Calculated properties

bare W(110) surface, ordered monolayer of the carboxylic acid C7H6O2 (R-COOH → RCOO* + ½ H2, R = phenyl), 3.54 molecules per nm², 1 per cell
functional: rev-vdW-DF2
remark: not checked against measurements; a carboxylate has bent over, and binds through its carbon too
grafting energy per molecule from the vapour onto the ungrafted surface (favourable when negative): -2.57 eV
area-normalised energy of reaction between the uncoated substrate and the vapour (negative when exothermic): -9.1 eV/nm²